Task: estimate the RPBE on r2SCAN geometries result for one impact of a neutral 25 eV Ar atom on initially bare monoclinic HfO2(-111), after adding 10.7 HF per nm² (incident along the normal, aimed at a point 0.1 Å from the highest Hf atom, on a line that passes 1.08 Å from F 1.5 Å above the top and 1.79 Å from F 0.9 Å above the top, slab at 0 K) (remark: not checked against measurements; a longer run might end differently; one trajectory, not a mean).
Answer: energy of the relaxed post-impact slab and all outgoing species at rest, relative to the initial slab plus the isolated projectile 2.50 eV

Task: estimate the PBEsol on r2SCAN geometries result for one impact of a neutral 25 eV C atom on bare Si(100), with buckled dimers (p(2×2)) (incident along the normal, aimed at a point 0.1 Å from the highest Si atom, on a line that passes 0.10 Å from Si at the top and 1.82 Å from Si 1.4 Å below the top, slab at 0 K) (remark: not checked against measurements; not converged with the k-mesh; one trajectory, not a mean).
Answer: energy of the relaxed post-impact slab and all outgoing species at rest, relative to the initial slab plus the isolated projectile 3.77 eV

Q: What does RPBE on r2SCAN geometries give for one impact of a neutral 25 eV O atom on NH2- and NH-terminated a-Si3N4 (rearranged structure) (0 K slab, normal-incidence trajectory whose line lies 1.12 Å from N 4.2 Å under the top and 0.41 Å from Si 5.2 Å under the top) (remark: not checked against measurements; one trajectory, not a mean; a learned potential made the glass)?
A: The long-term energy change, relaxed O-bearing slab and sputtered species at rest, relative to the intact slab plus the free O projectile is -1.38 eV.

Q: What does DFT-r2SCAN give for one impact of a neutral 25 eV Ar atom on bare amorphous InGaZnO4 (incident along the normal, aimed at a point 0.1 Å from the middle of the widest gap between the top atoms, on a line that passes 1.13 Å from O 1.8 Å below the top and 1.83 Å from Zn 2.4 Å below the top, slab at 0 K) (remark: not checked against measurements; one trajectory, not a mean; a learned potential made the glass)?
A: The energy of the relaxed post-impact slab and all outgoing species at rest, relative to the initial slab plus the isolated projectile is 2.18 eV.